crystal; space group; case; theory; remark; result
ZrTi2AlB; P4/mmm; -; MS-B86bl; -; N(E) within ~0.2 eV of EF 0.600 states/eV per atom
VPtAl2; P4/mmm, No. 123; -; PBEsol; -; "N(E) within ~0.2 eV of EF 0.660 states/eV per atom; mean magnitude of the group velocity on the Fermi surface 3.389 10⁵ m/s; arithmetic mean of the Voigt and Reuss shear moduli 83.01 GPa; Hill Young's modulus EH 215.6 GPa; elastic constant C11 280.8 GPa; elastic constant C12 122.0 GPa"
Co2HfSi2; I4/mmm; -0.75% biaxial strain in the (100) plane; r2SCAN+rVV10; -; "N(E) within ~0.2 eV of EF 0.426 states/eV per atom; E_strain 1.836 meV per atom; ⟨σ∥⟩ (tension positive) -3.013 GPa"
LaZnGe; P4/nmm; -; HISS; -; N(E) within ~0.2 eV of EF 0.765 states/eV per atom
TiSe2; P42/mnm; -; GFN1-xTB (tight binding); doubtful: it relaxed to a cell whose proportions differ from the given one's by over 8%; N(E) within ~0.2 eV of EF 1.508 states/eV per atom
NiAu3; P63/mmc, No. 194; -; HSEsol; -; N(E) within ~0.2 eV of EF 0.330 states/eV per atom
1T-PdS2; P-3m1, No. 164; -; r2SCAN+rVV10; -; "N(E) within ~0.2 eV of EF 0.279 states/eV per atom; mean magnitude of the group velocity on the Fermi surface 3.860 10⁵ m/s"
PdMnO2; R-3m; -; PBEsol; -; "N(E) within ~0.2 eV of EF 0.514 states/eV per atom; mean magnitude of the group velocity on the Fermi surface 2.609 10⁵ m/s; spin polarization ratio near the Fermi energy -43.26 %; largest atomic spin magnetic moment 1.984 μB"